DFT (LDA) gives Pd2Ni6GeSi7 [Pm] (remark: doubtful: it includes the strain energy of another functional's geometry) an energy of formation of -0.56 eV/atom.

PBE+U predicts that Li₂GdLaSi₃ [#63] has an energy of formation of -0.60 eV/atom.

DFT-PBEsol gives CrNiF₄ [#65] (remark: not the ground state) an energy of formation of -1.90 eV/atom.

vdW-DF-C09 predicts that Sr3VO4 [Pm-3m] has an energy of formation of -2.60 eV/atom.

MACE-MPA-0 (machine-learned potential) predicts that Mg2TiGeSe6 [R3] has an energy of formation of -0.78 eV/atom.

DFT-r2SCAN gives zirconium silicate (ZrSiO₄) [#12] an energy of formation of -3.20 eV/atom. Measurements on ZrSiO4 (zircon, I41/amd) find a formation enthalpy of -2033.4 kJ/mol (298 K).

optB88-vdW gives Ge2BiSbSe5 [R3m] an energy of formation of -0.28 eV/atom.

WC predicts that ordered Sn₁.₅Si₁.₅C [#156] (remark: doubtful: it includes the strain energy of another functional's geometry) has an energy of formation of 0.23 eV/atom.

DFT-r2SCAN gives ordered Al₀.₂₅In₀.₇₅As [#215] an energy of formation of -0.44 eV/atom.

PBEsol+D3 predicts that CdHg₂S₃ [#8] has an energy of formation of -0.46 eV/atom.

DFT-PBE gives Au3Ga3Bi2 [Pmm2] an energy of formation of -0.03 eV/atom.

PET-OMat-S (machine-learned potential) gives TaNbCN [#156] an energy of formation of -0.57 eV/atom.

MACE-MPA-0 (machine-learned potential) gives MgZn₄CdS₆ [#5] an energy of formation of -0.88 eV/atom.

DFT-PBEsol predicts that ordered PbS₀.₃₇₅Se₀.₆₂₅ [#10] has an energy of formation of -0.53 eV/atom.

SevenNet-0 (machine-learned potential) predicts that CdPb3S2Te2 [Cmm2] has an energy of formation of -0.43 eV/atom.

BLYP predicts that BiIn3O6 [R3] has an energy of formation of -1.41 eV/atom.

vdW-DF-C09 predicts that TiOS [#65] has an energy of formation of -2.44 eV/atom.

DFT (LDA) gives a 2D form of ZnSiS₃ an energy of formation of -0.55 eV/atom.

PW91 gives HfSnO₄ [#14] an energy of formation of -2.51 eV/atom.

DFT-PBEsol gives RbH₈AlN₄ [#85] an energy of formation of -0.59 eV/atom.

DFT (LDA) predicts that Li2AgSn [Fm-3m] has an energy of formation of -0.36 eV/atom.

PET-MAD-S 1.6 (machine-learned potential) predicts that InAl3As4 [Amm2] has an energy of formation of -0.54 eV/atom.

rev-vdW-DF2 predicts that CrAlCl₆ [#146] has an energy of formation of -1.50 eV/atom.

DFT-PBE gives FeAs2 [Pnnm] an energy of formation of -0.27 eV/atom. Measurements on it find a formation enthalpy of -44 kJ/mol (orthorhombic).

DFT (LDA) predicts that ordered Zn₀.₅Hg₀.₅Se₀.₅Te₀.₅ [#160] has an energy of formation of -0.23 eV/atom.

DFT-PBEsol gives Hg₂Zn₄Se₃Te₃ [#156] an energy of formation of -0.37 eV/atom.

DFT-PBEsol gives ordered W₀.₇₅Mo₀.₂₅O₃ [#75] an energy of formation of -2.16 eV/atom.

MACE-MPA-0 (machine-learned potential) predicts that NiAg2 [I4/mmm] has an energy of formation of 0.20 eV/atom.

DFT-r2SCAN predicts that zinc metasilicate (ZnSiO₃) [#72] (initial symmetry C2/c) has an energy of formation of -2.44 eV/atom. Measurements on ZnSiO3 (phase not stated) find a formation enthalpy of -2.612 eV/atom (298 K).

DFT-r2SCAN gives ordered Sc₀.₃₇₅In₀.₂₅Al₀.₃₇₅N [#8] an energy of formation of -1.23 eV/atom.

PET-OMat-S (machine-learned potential) gives ordered Zn₀.₇₅Hg₀.₂₅S₀.₅Se₀.₅ [#25] an energy of formation of -0.59 eV/atom.

DFT-r2SCAN predicts that Sr₂TiSnO₆ [#25] (remark: doubtful: it includes the strain energy of another functional's geometry) has an energy of formation of -2.99 eV/atom.